Simulation summary

r2SCAN gives IrRh [P4/mmm] a density of states within about 0.4 eV of the Fermi energy of 1.124 states/eV per atom.